Simulation summary

According to r2SCAN, the S–N complex (S_P–N_P) in zinc-blende GaP (charge +1, Cs symmetry, local vibrational mode: the 2nd highest of 3) has a harmonic ¹⁴N → ¹⁵N isotope shift for the defect N atom of -14.5 cm⁻¹.